Calculated properties

We ran r2SCAN linear response on Dy2Mn3Co7 [P-3m1] (transition: Curie) and found that its MFA Curie temperature from linear-response J<sub>ij</sub> is 1962 K, its Weiss constant θ from linear-response J<sub>ij</sub> is 1170 K, its width of the magnon spectrum calculated by linear response is 995 meV and its spin-wave stiffness D from linear response is 403 meV Å².

We ran r2SCAN linear response on MgFe<sub>2</sub>Ir<sub>4</sub>Al [P4/mmm] (transition: Curie) and found that its MFA Curie temperature from linear-response J<sub>ij</sub> is 1011 K, its Weiss constant θ from linear-response J<sub>ij</sub> is 1011 K, its width of the magnon spectrum calculated by linear response is 142 meV and its spin-wave stiffness D from linear response is 526 meV Å².

We ran r2SCAN linear response on CsMgMnBi<sub>2</sub> [P4<sub>2</sub>/mmc] (transition: Curie) and found that its MFA Curie temperature from linear-response J<sub>ij</sub> is 691 K, its Weiss constant θ from linear-response J<sub>ij</sub> is 691 K and its width of the magnon spectrum calculated by linear response is 142 meV.

We ran r2SCAN+U linear response on La4NiMn3O12 [P-1] (transition: Curie) and found that its MFA Curie temperature from linear-response J<sub>ij</sub> is 593 K, its Weiss constant θ from linear-response J<sub>ij</sub> is 592 K, its width of the magnon spectrum calculated by linear response is 186 meV and its spin-wave stiffness D from linear response is 190 meV Å².